| Formula | Symmetry | Case | Theory | Result |
|---|---|---|---|---|
| Sc2WRe5N12 | Amm2 | rich: N | r²SCAN | E$_{surf}$ for the lowest-energy termination of the most easily formed face in the N-rich limit 1.43 J m⁻²; Φ (lowest-energy face, lowest-energy termination, N-rich limit) 2.41 eV |
| Mo$_{7}$Ti$_{21}$N$_{30}$ | P$\bar{3}$1m, trigonal | rich: N | r²SCAN | E$_{surf}$ for the lowest-energy termination of the most easily formed face in the N-rich limit 1.52 J m⁻² |
| Re$_{7}$CN$_{2}$ | P$\bar{3}$m1, trigonal | - | r²SCAN | E$_{surf}$ for the lowest-energy termination of the most easily formed face in the N-rich limit 1.35 J m⁻²; Φ (lowest-energy face, lowest-energy termination, N-rich limit) 6.81 eV |